DFT results

monoclinic CsRbAg₆Se₄ [Cm] by HSE06 -> calculated E_g^dir 0.936 eV
triclinic C₁₈H₄F₄N₄S₄ [P1̄], 4.5 GPa by rVV10 (remark: doubtful: the cell isn't fully relaxed) -> calculated E_g^dir 1.223 eV
orthorhombic BeMg₃TeS₃ [Amm2] by PBEsol0 -> calculated band gap 3.6 eV
trigonal KNaPH [P3m1], ε_[112̄0] = +1.5%, uniaxial by HSE06 -> calculated E_g^dir 2.117 eV, directional harmonic mean hole mass ⟨1/m_h*⟩⁻¹ 0.978 m0, energy relative to the unstrained structure 0.550 meV atom⁻¹, axial stress under uniaxial loading (tensile positive) 0.573 GPa
trigonal Hf₆NO [P3̄], +2% (0001) biaxial strain by PBEsol -> N(E) within ~0.4 eV of E_F 0.572 states/eV per atom, energy relative to the unstrained structure 11.95 meV atom⁻¹, average in-plane normal stress (+ tensile, − compressive) 5.466 GPa
tetragonal CoPtAg₂Al₄ [P4mm] by PBEsol -> G_VRH 41.72 GPa, VRH Young's modulus 113.7 GPa, elastic tensor component C11 191.0 GPa, elastic tensor component C12 99.63 GPa, elastic tensor component C13 127.9 GPa, elastic tensor component C33 149.9 GPa
trigonal Zr₂Sn₂PtSe₁₀ [P3m1] by PBEsol0 -> calculated E_g^dir 2.055 eV
orthorhombic Mn₂Fe₃Pt₂Pd [Pmm2] by PBEsol+DMFT (remark: not the ground state) -> largest local d moment surviving at long times in the paramagnet 3.696 μB, maximum equal-time d-shell moment 3.835 μB